| Crystal | Symmetry | System | Functional | Remark | Result |
|---|---|---|---|---|---|
| orthorhombic IrCo3 | Cmmm | - | WC | - | mean density of states in a window of roughly ±0.2 eV centred on EF 1.375 states/eV per atom; Fermi velocity averaged over the Fermi surface 2.939 10⁵ m/s; spin polarization P close to the Fermi level -40.86 %; highest spin magnetic moment among all atomic sites 1.867 μB |
| orthorhombic Zr2GaBi | Amm2 | shear strain of +3% between the [001] and [010] directions | DFT (PBEsol) | - | mean density of states in a window of roughly ±0.2 eV centred on EF 0.367 states/eV per atom; Fermi velocity averaged over the Fermi surface 3.618 10⁵ m/s; E_strain 1.816 meV per atom; shear stress 0.915 GPa |
| AuInS2 | - | 2D sheet | WC | doubtful | mean density of states in a window of roughly ±0.2 eV centred on EF 0.121 states/eV per atom |
| tetragonal Ba2BiNbO6 | P4/mmm | - | DFT (r2SCAN) | - | mean density of states in a window of roughly ±0.2 eV centred on EF 0.118 states/eV per atom |
| tetragonal ordered Hf0.5Zr0.5N | P4/mmm | ε = +2% along [100], all other strain components zero | PBEsol+SOC | - | mean density of states in a window of roughly ±0.2 eV centred on EF 0.316 states/eV per atom; Fermi velocity averaged over the Fermi surface 9.794 10⁵ m/s |
| LaFeZn2 | P4/mmm | - | DFT (PBE) | not the ground state; doubtful | mean density of states in a window of roughly ±0.2 eV centred on EF 1.138 states/eV per atom |
| Mn2FeVO6 | P4/mmm | - | DFT (r2SCAN) | - | mean density of states in a window of roughly ±0.2 eV centred on EF 0.220 states/eV per atom; spin polarization P close to the Fermi level -31.62 %; highest spin magnetic moment among all atomic sites 4.608 μB |
| CoNiGe2 | Pmn21 | -2% biaxial strain in the (001) plane | DFT (LDA) | - | mean density of states in a window of roughly ±0.2 eV centred on EF 0.376 states/eV per atom; E_strain 9.363 meV per atom; mean in-plane normal stress in the tension-positive convention -6.030 GPa |
| rhombohedral Nb5Mo3 | R32 | - | DFT (PBEsol) | doubtful | mean density of states in a window of roughly ±0.2 eV centred on EF 1.134 states/eV per atom |
| orthorhombic HfZrTa2Si4 | Pmm2 | - | DFT (r2SCAN) | - | mean density of states in a window of roughly ±0.2 eV centred on EF 0.363 states/eV per atom |
| 1T-TiSe2 | - | (0001) in-plane biaxial strain of -2.4%, no out-of-plane cell relaxation | LDA+SOC | - | mean density of states in a window of roughly ±0.2 eV centred on EF 0.341 states/eV per atom; Fermi velocity averaged over the Fermi surface 4.679 10⁵ m/s |
| rhombohedral PtAgRu3 | R3m | - | r2SCAN+rVV10 | - | mean density of states in a window of roughly ±0.2 eV centred on EF 1.073 states/eV per atom |
| WVS2Te2 | - | 2D sheet | DFT (r2SCAN) | - | mean density of states in a window of roughly ±0.2 eV centred on EF 0.346 states/eV per atom; spin polarization P close to the Fermi level -41.18 %; highest spin magnetic moment among all atomic sites 0.763 μB |
| tetragonal CuS | P42/mmc | - | DFT (r2SCAN) | - | mean density of states in a window of roughly ±0.2 eV centred on EF 0.385 states/eV per atom; Fermi velocity averaged over the Fermi surface 6.324 10⁵ m/s |
| orthorhombic AuTe2Cl | Cmcm | ε = +1% along [100], all other strain components zero | DFT (PBE) | doubtful | mean density of states in a window of roughly ±0.2 eV centred on EF 0.108 states/eV per atom |
| rhombohedral CdSiP2 | R3m | - | DFT (PBEsol) | - | mean density of states in a window of roughly ±0.2 eV centred on EF 0.280 states/eV per atom; Fermi velocity averaged over the Fermi surface 3.703 10⁵ m/s |
| monoclinic TaTiPd2Si4 | Pm | 10 GPa | DFT (PBE) | - | mean density of states in a window of roughly ±0.2 eV centred on EF 0.406 states/eV per atom |
| orthorhombic Ru4RhCo3 | Pmm2 | (001) in-plane biaxial strain of +2%, no out-of-plane cell relaxation | DFT (PBEsol) | - | mean density of states in a window of roughly ±0.2 eV centred on EF 1.212 states/eV per atom; spin polarization P close to the Fermi level -0.62 %; highest spin magnetic moment among all atomic sites 1.210 μB; mean in-plane normal stress in the tension-positive convention 12.43 GPa |
| orthorhombic CuFeSeTe | Pmm2 | - | DFT (PBEsol) | - | mean density of states in a window of roughly ±0.2 eV centred on EF 0.839 states/eV per atom; Fermi velocity averaged over the Fermi surface 2.476 10⁵ m/s; spin polarization P close to the Fermi level -29.48 %; highest spin magnetic moment among all atomic sites 2.642 μB |
| cubic Fe3Si | Pm-3m | - | DFT (PBEsol) | doubtful | mean density of states in a window of roughly ±0.2 eV centred on EF 0.789 states/eV per atom; spin polarization P close to the Fermi level -61.32 % |
| hexagonal La2Y2Si3 | P-6m2 | 4.5 GPa | DFT (r2SCAN) | - | mean density of states in a window of roughly ±0.2 eV centred on EF 0.860 states/eV per atom |
| trigonal ordered Zr0.5Ti0.5Cl3 | P-31m | - | optB88-vdW | - | mean density of states in a window of roughly ±0.2 eV centred on EF 0.499 states/eV per atom; spin polarization P close to the Fermi level 78.17 %; highest spin magnetic moment among all atomic sites 0.528 μB |
| orthorhombic MgHg2ZnO4 | Pmmm | 3 GPa | DFT (r2SCAN) | - | mean density of states in a window of roughly ±0.2 eV centred on EF 0.121 states/eV per atom |
| L10 TiGa | P4/mmm | -2.4% biaxial strain in the (001) plane | DFT (r2SCAN) | - | mean density of states in a window of roughly ±0.2 eV centred on EF 0.614 states/eV per atom; Fermi velocity averaged over the Fermi surface 4.633 10⁵ m/s; E_strain 12.06 meV per atom; mean in-plane normal stress in the tension-positive convention -5.315 GPa |
| hexagonal Ti4InAlN2 | P-6m2 | -2.4% biaxial strain parallel to (11-20) | DFT (PBEsol) | - | mean density of states in a window of roughly ±0.2 eV centred on EF 0.468 states/eV per atom; E_strain 17.16 meV per atom; mean in-plane normal stress in the tension-positive convention -8.592 GPa |
| trigonal ZrWN | P3m1 | - | PW91 | - | mean density of states in a window of roughly ±0.2 eV centred on EF 0.328 states/eV per atom; Fermi velocity averaged over the Fermi surface 6.035 10⁵ m/s |
| SrFeCO2 | P4/mmm | +1.5% uniaxial strain along [001] | r2SCAN+rVV10 | - | mean density of states in a window of roughly ±0.2 eV centred on EF 0.228 states/eV per atom; spin polarization P close to the Fermi level 14.48 %; highest spin magnetic moment among all atomic sites 2.961 μB |
| cubic AgMoO3 | Pm-3m | - | DFT (PBEsol) | - | mean density of states in a window of roughly ±0.2 eV centred on EF 0.231 states/eV per atom; polycrystalline shear modulus in the Voigt-Reuss-Hill approximation 72.19 GPa; Hill-averaged Young's modulus 196.5 GPa; elastic modulus C11 443.0 GPa; elastic modulus C12 132.7 GPa; elastic modulus C44 40.79 GPa |
| CuMgS2 | C2/m | - | WC | - | mean density of states in a window of roughly ±0.2 eV centred on EF 0.424 states/eV per atom; Fermi velocity averaged over the Fermi surface 4.425 10⁵ m/s |
| monoclinic SiC | Cm | - | vdW-DF-C09 | - | mean density of states in a window of roughly ±0.2 eV centred on EF 0.160 states/eV per atom |
| LuDyFe4 | F-43m | - | DFT (PBE) | - | mean density of states in a window of roughly ±0.2 eV centred on EF 1.908 states/eV per atom; spin polarization P close to the Fermi level 55.44 %; highest spin magnetic moment among all atomic sites 5.101 μB |
| WO2F | P4/mmm | - | PBE+U | - | mean density of states in a window of roughly ±0.2 eV centred on EF 0.333 states/eV per atom; Fermi velocity averaged over the Fermi surface 5.944 10⁵ m/s |